Computed values

1. ScRhGa5 (space group P4/mmm): r2SCAN shear modulus μ 48.7 GPa, elastic modulus 126 GPa, Poisson's coefficient ν 0.30, mass density 7.01 g/cm^3, bulk modulus −V(∂P/∂V) 103 GPa, universal anisotropy factor A_U 0.44